| Formula | Case | Theory | Remark | Highest harmonic frequency of the guest (host atoms fixed) [cm-1] | 2nd highest harmonic frequency of the guest (host atoms fixed) [cm-1] | 3rd highest harmonic vibrational wavenumber of the guest in the rigid glass [cm-1] |
|---|---|---|---|---|---|---|
| amorphous SiO2 | one Ne atom, at one cell's lowest site, centred 2.87 Å from the nearest atom of the undisturbed glass, closest contact Ne to O 2.88 Å, at rest | r2SCAN+rVV10 | a learned potential made the glass | 90 | 70 | 30 |